Simulation summary

Formula, Space group, Case, Method, Remark, Result
Zr2SbSi3, C2/m, -, GGA-PBE, -, mean density of states in a window of roughly ±0.4 eV centred on EF 0.432 states/eV per atom
GaIn6NAs6, R3m, -, r2SCAN meta-GGA, -, mean density of states in a window of roughly ±0.4 eV centred on EF 0.089 states/eV per atom
CoCu2Au3In6, P2/m, -, GGA-PBEsol, -, mean density of states in a window of roughly ±0.4 eV centred on EF 0.438 states/eV per atom
MoW3Ta2C6, Cm, -, WC, -, mean density of states in a window of roughly ±0.4 eV centred on EF 0.423 states/eV per atom
Pd5PtFe6, P4/mmm, "-2.4% strain along the [100] axis, no transverse cell relaxation", GGA-PBE, -, "mean density of states in a window of roughly ±0.4 eV centred on EF 0.743 states/eV per atom; DOS spin polarization near EF -55.04 %; largest local magnetic moment (spin contribution) 2.910 μB; uniaxial stress (+ tensile, − compressive) -8.918 GPa"
Ba2YTi3O8, P4/mmm, -, GGA-PBE, -, mean density of states in a window of roughly ±0.4 eV centred on EF 0.321 states/eV per atom
SnMo6S8, R-3, "ε_[0001] = -1.6%, uniaxial", DFT-LDA, doubtful, mean density of states in a window of roughly ±0.4 eV centred on EF 0.481 states/eV per atom
Ni3Pt2RuSi6, P4mm, -, GGA-PBEsol, -, mean density of states in a window of roughly ±0.4 eV centred on EF 0.291 states/eV per atom; DOS spin polarization near EF 8.41 %; largest local magnetic moment (spin contribution) 0.410 μB
WMoS4, Pm, +2.4% biaxial strain in the (001) plane, PBE+D3(BJ), -, mean density of states in a window of roughly ±0.4 eV centred on EF 0.313 states/eV per atom; total energy per atom referenced to zero strain 11.91 meV atom⁻¹; average in-plane stress (σxx + σyy)/2 (tensile > 0) 4.470 GPa
SbB7P8, Imm2, -, DFT-LDA, -, mean density of states in a window of roughly ±0.4 eV centred on EF 0.218 states/eV per atom
Mo4NbTaP6, Cm, ε_biax = -4.5% in the (100) plane, GGA-PBE, "doubtful: the average over energy may be far from the value at the Fermi level itself, and can even change the other way", mean density of states in a window of roughly ±0.4 eV centred on EF 0.439 states/eV per atom
Ga4Na9, Cmcm, external pressure of 3 GPa, DFT-LDA, doubtful, mean density of states in a window of roughly ±0.4 eV centred on EF 0.375 states/eV per atom